Calculated properties

Calculations on half-Heusler NaZnSb with LDA (remark: doubtful: the gap is so narrow that the bands may be crossed or inverted) yield a computed smallest direct gap of 0.125 eV.

With r2SCAN+D3(BJ), we obtain for Cs6OPo2 [P-3m1] a computed smallest direct gap of 1.985 eV.

Calculations on PbCdSSe [P3m1] (on the lattice of PbHgSSe) with HSE yield a computed smallest direct gap of 2.119 eV.

Calculations on Na2ThAu2Te4 [C2/m] with r2SCAN50 yield a computed smallest direct gap of 3.236 eV.

With evGW@r2SCAN, we obtain for CsKRb2Li4Te4 [I4mm] a computed smallest direct gap of 4.316 eV.

With DSH, we obtain for CaMg2Bi2 [P-3m1] (at 2 GPa) a computed smallest direct gap of 1.260 eV.

With r²SCAN, we obtain for In3GaAlN5 [Cm] a computed smallest direct gap of 0.766 eV.

With DD-r2SCANH, we obtain for vacancy-ordered double perovskite Rb2HfCl6 [Fm-3m] a computed smallest direct gap of 7.432 eV.